First-principles data

- ordered SnS0.2Te0.8 (R3m), +3% isotropic strain within the (11-20) plane: SevenNet-l3i5 (machine-learned potential) E_strain 10.57 meV per atom, ⟨σ_∥⟩ (tension positive) 1.638 GPa
- YSc4GaN6 (P2/m), +3% uniaxial deformation along [100]: PBEsol E_strain 9.793 meV per atom, σ (uniaxial, tension positive) 9.053 GPa
- Ta7Mo (P4/mmm), -1% isotropic strain within the (001) plane: r2SCAN (remark: doubtful) E_strain 2.866 meV per atom
- chalcopyrite MgSiAs2, -4.5% isotropic strain within the (100) plane: SevenNet-0 (machine-learned potential) E_strain 19.44 meV per atom, ⟨σ_∥⟩ (tension positive) -2.862 GPa
- TiNi5Cu2 (I4/mmm), -1.6% biaxial strain in the (001) plane: EAM (force field) E_strain 3.448 meV per atom, ⟨σ_∥⟩ (tension positive) -3.088 GPa
- trigonal Ge2Sb2Te5, [1-100], [0001] shear strain component = +1.5%: BEEF-vdW E_strain 0.232 meV per atom, shearing stress (τ) 0.185 GPa
- Zn3CuS4 (P-43m), +3% uniaxial strain along [111], other dimensions held: SevenNet-0 (machine-learned potential) E_strain 6.805 meV per atom, σ (uniaxial, tension positive) 3.596 GPa
- AgInTe2 (P3m1), biaxially strained by +1.6% in the (0001) plane, cell otherwise fixed: MACE-MPA-0 (machine-learned potential) E_strain 4.108 meV per atom, ⟨σ_∥⟩ (tension positive) 1.131 GPa
- SrHg2InBi (C2/m), +2% isotropic strain within the (010) plane: BEEF-vdW (remark: doubtful) E_strain 2.372 meV per atom
- Ca3GeO5 (P-43m), biaxially strained by -1.5% in the (001) plane, cell otherwise fixed: SevenNet-l3i5+D3(BJ) (machine-learned potential) E_strain 4.336 meV per atom, ⟨σ_∥⟩ (tension positive) -3.352 GPa
- ScCu3O6 (Cmmm), -1.5% uniaxial deformation along [010]: SevenNet-0 (machine-learned potential) E_strain 1.362 meV per atom, σ (uniaxial, tension positive) -2.784 GPa
- BaVNiP2 (I-4m2), -2% isotropic strain within the (001) plane: PBEsol E_strain 7.825 meV per atom, ⟨σ_∥⟩ (tension positive) -3.241 GPa
- PtCu5Al4 (P3m1), -2.4% isotropic strain within the (0001) plane: EAM (force field) E_strain 8.881 meV per atom, ⟨σ_∥⟩ (tension positive) -4.329 GPa
- ordered GaTe0.5Se0.5 (P63mc), biaxially strained by +1.6% in the (0001) plane, cell otherwise fixed: rev-vdW-DF2 E_strain 3.672 meV per atom, ⟨σ_∥⟩ (tension positive) 1.415 GPa
- ordered Hf0.5Zr0.5V3Ge2 (Amm2), biaxially strained by +2.4% in the (001) plane, cell otherwise fixed: r2SCAN E_strain 19.42 meV per atom, ⟨σ_∥⟩ (tension positive) 7.943 GPa
- HfOSe (P4/nmm), biaxially strained by -2.25% in the (110) plane, cell otherwise fixed: MACE-MPA-0 (machine-learned potential) E_strain 20.59 meV per atom, ⟨σ_∥⟩ (tension positive) -10.78 GPa
- NiFe3O6 (Cmmm), -4.5% uniaxial strain along [001]: PBEsol (remark: doubtful) E_strain 16.58 meV per atom, σ (uniaxial, tension positive) -12.80 GPa
- Cd6S2SeTe3 (Cm), -1% biaxial strain in the (001) plane: PET-OMAD-S+D3(BJ) (machine-learned potential) E_strain 0.922 meV per atom, ⟨σ_∥⟩ (tension positive) -0.513 GPa
- ZrSnS2Se2 (P3m1), -2.4% isotropic strain within the (0001) plane: rev-vdW-DF2 E_strain 12.99 meV per atom, ⟨σ_∥⟩ (tension positive) -3.659 GPa
- NbP2 (C2/m), -2% isotropic strain within the (010) plane: PET-MAD-S 1.6 (machine-learned potential) E_strain 15.73 meV per atom, ⟨σ_∥⟩ (tension positive) -8.126 GPa
- ordered Ge0.5Sn0.5Te (P4/mmm), [001], [110] shear strain component = +1.5%: r2SCAN E_strain 0.481 meV per atom, shearing stress (τ) 0.351 GPa
- NiZn2O4 (Imma), -2.25% isotropic strain within the (010) plane: SevenNet-0 (machine-learned potential) E_strain 7.374 meV per atom, ⟨σ_∥⟩ (tension positive) -4.973 GPa
- FeCo8 (I4/mmm), -0.8% uniaxial deformation along [100]: MEAM (force field) E_strain 0.544 meV per atom, σ (uniaxial, tension positive) -1.969 GPa
- Ge4Sb2S7 (R-3m), uniaxially strained by -3% along [1-100], zero transverse strain: r²SCAN+rVV10 E_strain 7.801 meV per atom, σ (uniaxial, tension positive) -3.863 GPa